DFT results

At the PW91 level, a freestanding sheet of Ge₆Te₅S shows an energy of mixing from GeTe and GeS as such sheets of 10.83 meV/atom.